Calculated properties

Within PBEsol, AlB2-type TaB$_2$ (P6/mmm, #191) is found to have a lattice constant a of 3.086 Å, a lattice constant c of 3.285 Å, a density of 12.42 g/cm³ and a mean distance to the nearest neighbour of 1.995 Å. Experiment gives it a = 3.078, c = 3.265 Å (AlB2 type) and a density of 12.58 g/cm³.
Within HSE06, Ga$_3$Al$_2$PAs$_4$ (R3m, #160) (uniaxial strain ∥ [11$\bar{2}$0]: -0.8%) is found to have a lattice constant a of 3.986 Å, a lattice constant c of 48.91 Å, a density of 4.417 g/cm³, a mean distance to the nearest neighbour of 2.424 Å, a shortest distance from Al to its first shell of neighbours of 2.440 Å and a longest distance from Al to its first shell of neighbours of 2.461 Å.
HfFe$_4$Pd (F$\bar{4}$3m, #216) was studied in r2SCAN, where its lattice constant a equals 6.901 Å, its density equals 10.27 g/cm³, its mean distance to the nearest neighbour equals 2.578 Å, its shortest distance from Hf to its first shell of neighbours equals 2.861 Å and its longest distance from Hf to its first shell of neighbours equals 2.988 Å.
Within r2SCAN, V$_2$Fe (P$\bar{3}$m1, #164) (P = 5 GPa) is found to have a lattice constant a of 4.046 Å, a lattice constant c of 4.943 Å, a density of 7.476 g/cm³, a mean distance to the nearest neighbour of 2.451 Å, a shortest distance from Fe to its first shell of neighbours of 2.442 Å and a longest distance from Fe to its first shell of neighbours of 2.500 Å.